[r2SCAN] MoP (space group P-6m2), V_Mo–B complex, B coordinated by 3 P and 3 Mo, vacancy formation energy included, B from B2H6 releasing H2, removed Mo referenced to elemental Mo (remark: not checked against measurements): heat of solution without zero-point correction = 4.07 eV, heat of solution with zero-point correction = 3.72 eV
[PBEsol on r2SCAN geometries] Ru2Al3 (space group I4/mmm), niobium substituting for aluminum, lowest of the nonequivalent sites, elemental-reference or zero-vacancy-energy bounds for the rich limits, equilibrium with other compounds disregarded (remark: not checked against measurements): Nb impurity formation energy in the Ru-rich limit, referenced to bulk Nb = -0.98 eV, Nb impurity formation energy in the Al-rich limit, referenced to bulk Nb = 0.14 eV
[PBEsol on r2SCAN geometries] HfC (space group Fm-3m), Au on C's site (remark: not checked against measurements): Au impurity formation energy, referenced to bulk Au and diamond = 4.45 eV
[DD-PBE0 on r2SCAN geometries] Ta interstitial in a-SiO2, q = 0, average of the lowest-energy sites of the cells (remark: not checked against measurements; a learned potential made the glass): solution energy relative to a free Ta atom = -3.42 eV
[optB86b-vdW on r2SCAN geometries] CuAl2 (space group I4/mcm), antimony substituting for copper (remark: not checked against measurements): dissolution energy of Sb with elemental bulk Sb and Cu as reference states = 2.13 eV
[optB86b-vdW on r2SCAN geometries] Pd2Si (space group P-62m), potassium substituting for palladium, lowest of the nonequivalent sites, elemental-reference or zero-vacancy-energy bounds for the rich limits, equilibrium with other compounds disregarded (remark: not checked against measurements): K impurity formation energy in the Pd-rich limit, referenced to bulk K = 2.57 eV, K impurity formation energy in the Si-rich limit, referenced to bulk K = 1.56 eV
[rev-vdW-DF2 on r2SCAN+rVV10 geometries] a-GeSe2, one HF molecule, energetically preferred site in one glass model, centered 3.08 Å from the nearest atom of the unperturbed network, closest approach H–Se at 2.29 Å (remark: not checked against measurements; a learned potential made the glass): energy of solution from the gas phase (negative if energetically favourable) = -0.42 eV
[r2SCAN] TaN (space group P-6m2), indium substituting for tantalum (remark: not checked against measurements): dissolution energy of In with elemental bulk In and Ta as reference states = 5.32 eV